transition-state theory on HSE06-D3(BJ)//r²SCAN+rVV10 predicts that the reaction O-SiPh(OMe)2* + H2O → O-Si(OH)(OMe)2* + C6H6 (co-reactant's ligand exchange; following O-H* + SiPh(OMe)3 → O-SiPh(OMe)2* + MeOH; the grafted Si is bonded to one O of the surface) on silanol-terminated SiO₂(101) in the α-cristobalite structure, α_OH = 4.9 OH/nm² (single silanols only) (1.63 nm² cell) (remark: r2SCAN+rVV10 missed its lab check on barriers) has a log10 of the rate constant of crossing the barrier in s⁻¹ (from the adsorbed state, 300 °C) of -6.3 and a log10 of the rate constant of crossing the barrier in s⁻¹ (from the adsorbed state, 400 °C) of -3.5.
transition-state theory on HSE06-D3(BJ)//r²SCAN+rVV10 predicts that the reaction SiCl2(g) + Cl* → SiCl3* (insertion in a surface bond) at a surface Si atom on Cl-terminated Si(110) (1.25 nm² cell) (remark: not checked against measurements; includes the strain of a crowded layer) has a log10 of the rate constant of crossing the barrier in s⁻¹ (from the adsorbed state, 800 °C) of 5.3 and a log10 of the rate constant of crossing the barrier in s⁻¹ (from the adsorbed state, 1000 °C) of 6.2.
transition-state theory on r²SCAN+rVV10 predicts that the reaction SiH3CH3(g) → SiH2CH3* + H* (dissociative adsorption; SiH2CH3 goes to the Ge atom and H to the Si atom) at two bonded surface atoms (bare Si and bare Ge) on H-terminated Si(110) except at the reaction site (1.25 nm² cell) (remark: this method missed its lab check on barriers) has a log10 of the rate constant of crossing the barrier in s⁻¹ (from the adsorbed state, 800 °C) of 10.3 and a log10 of the rate constant of crossing the barrier in s⁻¹ (from the adsorbed state, 1000 °C) of 10.6.
transition-state theory on RPBE//r²SCAN+rVV10 predicts that the etch step *ReF3 + *F → ReF4(g) (the Re is an adatom, and takes F from the terrace) on F-covered Re(0001) (1.0 F atoms per nm² on the terrace) (1.05 nm² cell) (remark: not checked against measurements; a higher saddle may lie on the way; the products lie above the transition state) has a log10 of the rate constant of crossing the barrier in s⁻¹ (25 °C) of 0.6, a log10 of the rate constant of crossing the barrier in s⁻¹ (250 °C) of 5.9 and a log10 of the rate constant of crossing the barrier in s⁻¹ (600 °C) of 8.7.
transition-state theory on HSE06-D3(BJ)//r²SCAN+rVV10 gives the etch step (*C)2SiF2 + HF(g) + H2O(g) → (*C)SiF3 + *CH + H2O(g) (HF breaking the Si-C back bond, with H2O as the proton's relay; once the site has reacted with 1 HF) on H/4H-SiC(0001) at a coverage of one H on every surface Si site (0.98 nm² cell) (remark: r2SCAN+rVV10 missed its lab check on barriers; on the hexagonally stacked one of this polytype's two terraces) a log10 of the rate constant of crossing the barrier in s⁻¹ (from the adsorbed state, 25 °C) of -31.9, a log10 of the rate constant of crossing the barrier in s⁻¹ (from the adsorbed state, 250 °C) of -13.9 and a log10 of the rate constant of crossing the barrier in s⁻¹ (from the adsorbed state, 600 °C) of -4.5.
transition-state theory on rev-vdW-DF2//r²SCAN+rVV10 predicts that the reaction SiHCl3(g) → SiHCl2* + Cl* (dissociative adsorption; SiHCl2 goes to the Ge atom and Cl to the Si atom) at the two atoms of one dimer (bare Si and bare Ge) on pseudomorphic Si₀.₇₅Ge₀.₂₅(001)-2×1 on the Si lattice (−1.0% strain), with co-adsorbed H on sites surrounding the reaction site (2.36 nm² cell) (remark: r2SCAN+rVV10 missed its lab check on barriers; one random arrangement of the alloy) has a log10 of the rate constant of crossing the barrier in s⁻¹ (from the adsorbed state, 800 °C) of 10.3 and a log10 of the rate constant of crossing the barrier in s⁻¹ (from the adsorbed state, 1000 °C) of 10.5.
transition-state theory on r²SCAN+rVV10 gives the etch step *NbOF2 + *F → NbOF3(g) (the Nb is an adatom, and takes F from the terrace) on F-covered Nb(110) (7.3 F atoms per nm² on the terrace) (1.23 nm² cell) (remark: not checked against measurements; a higher saddle may lie on the way; the products lie above the transition state) a log10 of the rate constant of crossing the barrier in s⁻¹ (25 °C) of 8.6, a log10 of the rate constant of crossing the barrier in s⁻¹ (250 °C) of 10.2 and a log10 of the rate constant of crossing the barrier in s⁻¹ (600 °C) of 11.1.
transition-state theory on HSE06-D3(BJ)//r²SCAN+rVV10 predicts that the reaction SiH3CH3(g) → SiH2CH3* + H* (dissociative adsorption; SiH2CH3 goes to the Ge atom and H to the B atom) at the two atoms of one dimer (bare Ge and bare B) on unpassivated, adsorbate-free Ge(001) surface, 2×1 (2.56 nm² cell) (remark: r2SCAN+rVV10 missed its lab check on barriers; a barrierless path may exist; a higher saddle may lie on the way; a lower path may exist; the saddle covers only a later part of the step; the saddle may be that of another motion) has a log10 of the rate constant of crossing the barrier in s⁻¹ (from the start of the path, 300 °C) of 11.3, a log10 of the rate constant of crossing the barrier in s⁻¹ (from the start of the path, 400 °C) of 11.5 and a log10 of the rate constant of crossing the barrier in s⁻¹ (from the start of the path, 500 °C) of 11.7.
transition-state theory on ωB97M-V//r²SCAN+rVV10 predicts that the reaction O-GaMe2* + O → O-GaMe(CH2)* + OH (hydrogen abstraction by a radical; following O-H* + GaMe3 → O-GaMe2* + CH4; the grafted Ga is bonded to one O and one OH of the surface) on hydroxylated β-Ga₂O₃(010) surface (5.8 terminal OH nm⁻², 5.8 bridging OH nm⁻²) (1.37 nm² cell) (remark: not checked against measurements; a spin crossing wasn't calculated) has a log10 of the rate constant of crossing the barrier in s⁻¹ (from the adsorbed state, 300 °C) of 9.9 and a log10 of the rate constant of crossing the barrier in s⁻¹ (from the adsorbed state, 400 °C) of 10.3.
transition-state theory on rev-vdW-DF2//r²SCAN+rVV10 predicts that the etch step *MoO2Cl + *Cl → MoO2Cl2(g) (the Mo is an adatom, and takes Cl from the terrace) on Cl-covered Mo(110) (3.6 Cl atoms per nm² on the terrace) (1.12 nm² cell) (remark: not checked against measurements; the products lie above the transition state) has a log10 of the rate constant of crossing the barrier in s⁻¹ (25 °C) of 3.3, a log10 of the rate constant of crossing the barrier in s⁻¹ (250 °C) of 7.3 and a log10 of the rate constant of crossing the barrier in s⁻¹ (600 °C) of 9.4.
transition-state theory on r²SCAN+rVV10 predicts that the reaction PH2* → PH* + H* (decomposition of an adsorbed fragment; the group's H moves to a surface As atom that is three or more bonds from its site, and its P atom bonds to a surface Ga atom that is two bonds from its site) at a threefold atom at the trench's edge and the dimer atom that it bears (Ga-PH2 and As-H) on otherwise clean GaAs(001)-β2(2×4) surface (2.55 nm² cell) (remark: this method missed its lab check on barriers) has a log10 of the rate constant of crossing the barrier in s⁻¹ (400 °C) of 4.7, a log10 of the rate constant of crossing the barrier in s⁻¹ (550 °C) of 6.0 and a log10 of the rate constant of crossing the barrier in s⁻¹ (700 °C) of 6.9.
transition-state theory on HSE06-D3(BJ)//r²SCAN+rVV10 predicts that the ligand transfer F* + SiHCl(CH3)2 → H* + SiFCl(CH3)2, which hands H to a top Al atom (originally bonded to 3 O and 3 F) on (0001) surface of fluorinated α-Al₂O₃, 15.3 F atoms/nm² (1.37 nm² cell) (remark: r2SCAN+rVV10 missed its lab check on barriers) has a log10 of the rate constant of crossing the barrier in s⁻¹ (from the adsorbed state, 150 °C) of -22.7, a log10 of the rate constant of crossing the barrier in s⁻¹ (from the adsorbed state, 250 °C) of -15.9 and a log10 of the rate constant of crossing the barrier in s⁻¹ (from the adsorbed state, 350 °C) of -11.3.
transition-state theory on ωB97M-V//r²SCAN+rVV10 gives the reaction N-H* + Ru(EtCp)2 → N-Ru(EtCp)* + EtCpH (first ligand exchange) on β-Si₃N₄(0001) with 6.0 surface NH₂ and 6.0 surface NH species per square nanometre (1.50 nm² cell) (remark: r2SCAN+rVV10 missed its lab check on barriers) a log10 of the rate constant of crossing the barrier in s⁻¹ (from the adsorbed state, 100 °C) of -31.5, a log10 of the rate constant of crossing the barrier in s⁻¹ (from the adsorbed state, 200 °C) of -22.2, a log10 of the rate constant of crossing the barrier in s⁻¹ (from the adsorbed state, 300 °C) of -16.1 and a log10 of the rate constant of crossing the barrier in s⁻¹ (from the adsorbed state, 400 °C) of -11.9.
transition-state theory on r²SCAN+rVV10 gives the reaction O-H* + Ta(NMe2)5 → O-Ta(NMe2)4* + HNMe2 (first ligand exchange) on OH-covered a-HfO₂ with 6.7 OH nm⁻² (1.19 nm² cell) (remark: this method missed its lab check on barriers; a barrierless path may exist; a more strongly bound state lies off this path; one patch of a glass that a learned potential made) a log10 of the rate constant of crossing the barrier in s⁻¹ (from the adsorbed state, 100 °C) of 10.8, a log10 of the rate constant of crossing the barrier in s⁻¹ (from the adsorbed state, 200 °C) of 11.0, a log10 of the rate constant of crossing the barrier in s⁻¹ (from the adsorbed state, 300 °C) of 11.1 and a log10 of the rate constant of crossing the barrier in s⁻¹ (from the adsorbed state, 400 °C) of 11.2.
transition-state theory on rev-vdW-DF2//r²SCAN+rVV10 predicts that the reaction Si2H6(g) → Si2H5* + H* (dissociative adsorption) at the two atoms of one dimer (bare Si and bare Si) on clean Si(001)-(2×1) with one top-layer Ga neighbour that is not bonded to the reaction site, at the nearest like site (2.36 nm² cell) (remark: r2SCAN+rVV10 missed its lab check on barriers) has a log10 of the rate constant of crossing the barrier in s⁻¹ (from the adsorbed state, 800 °C) of 10.3 and a log10 of the rate constant of crossing the barrier in s⁻¹ (from the adsorbed state, 1000 °C) of 10.5.